First-principles data

r²SCAN+rVV10 run on MgAg₂Au (Fm-3m, no. 225) (remark: doubtful: it includes the strain energy of another functional's geometry) finished: heat of formation = -0.20 eV/atom
PBE+D3(BJ) run on Ge5SiN8 (I-4) (remark: doubtful: it includes the strain energy of another functional's geometry) finished: heat of formation = -0.21 eV/atom
DFT-PBEsol run on TaVMoO₈ (Cm, no. 8) finished: heat of formation = -2.35 eV/atom
DFT-r2SCAN run on lead zirconate (P4mm, no. 99) finished: heat of formation = -2.70 eV/atom